{"formula": "AlCuPd2", "sg": "I4/mmm", "xc": "PBEsol+DMFT", "largest screened d-shell local moment in the paramagnetic phase [μ_B]": 0.000, "largest equal-time local magnetic moment of any d shell [μ_B]": 0.669}
{"formula": "Fe3CoNi6", "sg": "P21/m", "case": "(010) surface, 6.0 Å film", "xc": "DFT-HSE06", "work function Φ [eV]": 4.59}
{"formula": "Hf2TiTaN", "sg": "P4/mmm", "case": "neutral Hf-on-Ta antisite, 30-atom cell, from the pure elements", "xc": "PET-OMAD-S (machine-learned potential)", "formation energy E_f [eV]": -0.05}
{"formula": "Ni2NbTaSi2", "sg": "Pmn21", "xc": "DFT-HSE06", "incompressibility [GPa]": 232}
{"formula": "CsH6AsC2Se2", "sg": "C2/c", "case": "Ge(As), sublattice concentration 1/4", "xc": "DFT-r2SCAN", "total spin moment ms of the cell [μ_B]": 1, "largest atomic spin magnetic moment [μ_B]": 0.292}
{"formula": "TaP", "sg": "I41md", "case": "Te substituting for P, 1 in 18", "xc": "DFT (LDA)", "remark": "doubtful: it includes the strain energy of another functional's geometry", "ΔE_sub [eV]": 3.05}
{"formula": "Ga3In3SSe5", "case": "Ge(Ga) (next to 1 In, 2 S and 1 Se) in a sheet, sublattice concentration 1/9", "xc": "PET-OMat-S (machine-learned potential)", "ΔE_sub [eV]": 1.14}
{"formula": "AlRu4Ta2Ti", "case": "(110)-oriented film, ~9 Å thick", "xc": "DFT-PBEsol", "unit cell dimension a [Å]": 4.365, "lattice constant b [Å]": 12.24, "mean nearest-neighbour distance [Å]": 2.586, "height difference Δz between the highest and lowest atoms [Å]": 6.854}
{"formula": "CmCl3 (0001)", "sg": "P63/m", "case": "6.2 Å thin film", "xc": "PBEsol+U", "total magnetic moment per atom [μB/atom]": 1.75}
{"formula": "CdHg3ZnSe5", "sg": "Imm2", "case": "(010) surface, 8.5 Å film", "xc": "DFT-PBEsol", "surface energy γ [J m-2]": 0.25}
{"formula": "W4V5", "sg": "P-3m1", "case": "Nb(W) (next to 8 V), sublattice concentration 1/16", "xc": "DFT-HSE06", "ΔE_sub [eV]": 0.27}
{"formula": "Pd12Ti3Y", "sg": "P4/mmm", "case": "neutral Pd(Ti) (site 1 of 2), 32-atom supercell, referenced to the pure elements", "xc": "MACE-MPA-0 (machine-learned potential)", "formation energy E_f [eV]": 2.27}